DFT results

Within r2SCAN meta-GGA, monoclinic Rb2BaHgF8 [P2/m] is found to have an electron effective mass of 22.00 m_e.